{"formula": "Y2Pt9Zn", "sg": "P4/mmm", "xc": "r2SCAN", "remark": "metallic, and in good metals electrons carry most of the heat", "Pugh's ratio B/G": 2.80, "longitudinal speed of sound [km s⁻¹]": 4.17, "S-wave velocity V_S [km s⁻¹]": 2.05, "average sound speed v_avg [km s⁻¹]": 2.30, "θ_D [K]": 270, "minimum phonon thermal conductivity [W/(m K)]": 0.71}
{"formula": "Sc-Pd compound Sc3Pd2", "sg": "P4/mbm", "xc": "r2SCAN", "Bader volume averaged over Sc sites [Å^3]": 13.5, "Bader volume averaged over Pd sites [Å^3]": 29.2}
{"formula": "Ca2HgF6", "sg": "Immm", "xc": "r2SCAN", "splitting of the top two valence bands [eV]": 0.08}
{"formula": "C18H18O4S2", "sg": "C2", "xc": "r2SCAN+rVV10 shifted to the HSE06 gap", "lowest photon energy with direct absorption coefficient α_dir ≥ 1 μm⁻¹ [eV]": 3.57, "computed blueshift of the absorption onset from the bandgap [eV]": 0.16, "lowest photon energy with direct absorption coefficient α_dir ≥ 10 μm⁻¹ [eV]": 3.63, "direct absorption coefficient at 589 nm [per μm]": 0.00, "η_max of an ideal 0.5 μm thick solar cell (direct transitions only) [%]": 1.0}
{"formula": "Pd6Zn5Sb (palladium zinc antimonide)", "sg": "Cmmm", "xc": "r2SCAN", "interband part of Im ε(ω) at a photon energy of 3 eV": 9.0, "interband part of Im ε(ω) at a photon energy of 5 eV": 8.6}
{"formula": "Nb-Zn-Sn compound Nb12ZnSn3", "sg": "Pmmm", "xc": "r2SCAN", "Sn 5p orbital occupancy per atom": 2.8, "E_F-referenced center of mass of the occupied Sn 5p partial DOS [eV]": -3.25}
{"formula": "C14H18Br2N2", "sg": "P1", "xc": "r2SCAN+rVV10 shifted to the HSE06 gap", "lowest photon energy with direct absorption coefficient α_dir ≥ 1 μm⁻¹ [eV]": 3.29, "computed blueshift of the absorption onset from the bandgap [eV]": 0.05, "lowest photon energy with direct absorption coefficient α_dir ≥ 10 μm⁻¹ [eV]": 3.54, "direct absorption coefficient at 589 nm [per μm]": 0.00, "η_max of an ideal 0.5 μm thick solar cell (direct transitions only) [%]": 2.2}
{"formula": "Nb-Ni-Ru compound NbNiRu2", "sg": "P4/mmm", "xc": "r2SCAN", "interband part of Im ε(ω) at a photon energy of 0.5 eV": 70, "interband part of Im ε(ω) at a photon energy of 0.75 eV": 46, "interband part of Im ε(ω) at a photon energy of 1 eV": 43, "interband part of Im ε(ω) at a photon energy of 1.25 eV": 46, "interband part of Im ε(ω) at a photon energy of 1.5 eV": 39, "interband part of Im ε(ω) at a photon energy of 2 eV": 46}
{"formula": "AgCuGa2O4 (silver copper gallium oxide)", "sg": "P-6m2", "xc": "r2SCAN", "slope of E_g versus pressure [meV/GPa]": 28.4, "computed dE_g/d ln V [eV]": -4.58, "computed a_V (lowest direct gap) [eV]": -5.54, "bulk modulus (K) [GPa]": 161}
{"formula": "AcAg2", "sg": "P6/mmm", "xc": "r2SCAN", "interband part of Im ε(ω) at a photon energy of 0.5 eV": 40, "interband part of Im ε(ω) at a photon energy of 0.75 eV": 38, "interband part of Im ε(ω) at a photon energy of 1 eV": 44, "interband part of Im ε(ω) at a photon energy of 1.25 eV": 43, "interband part of Im ε(ω) at a photon energy of 1.5 eV": 24, "interband part of Im ε(ω) at a photon energy of 2 eV": 7.4}
{"formula": "Mg-In-Ga compound Mg2In5Ga2", "sg": "P-1", "xc": "r2SCAN", "partial DOS of In 5s states at E_F per eV and In atom": 0.12, "partial DOS of In 5p states at E_F per eV and In atom": 0.34, "partial DOS of Ga 4s states at E_F per eV and Ga atom": 0.081, "partial DOS of Ga 4p states at E_F per eV and Ga atom": 0.40}
{"formula": "Fe-Ir-Al compound FeIrAl2", "sg": "Fm-3m", "xc": "r2SCAN", "magnetic moment [Bohr magnetons per atom]": 0.00}